Simulation summary

rev-vdW-DF2//r2SCAN+rVV10 run on (110) face of silicon capped with hydrogen atoms, neutral P atom on Si's site, 1.25 nm² cell (remark: r2SCAN+rVV10 missed its lab check) finished: E_seg (layer 6 → top layer), negative if favorable = 0.19 eV, E_seg (layer 6 → layer 2), negative if favorable = 0.05 eV, E_seg (layer 6 → layer 3), negative if favorable = 0.02 eV, E_seg, 6th → 4th layer (negative if favorable) = 0.00 eV, segregation energy from the sixth atomic layer to the top atomic layer, with that site's H gone to the gas as ½ H2 (negative if favourable) = -0.83 eV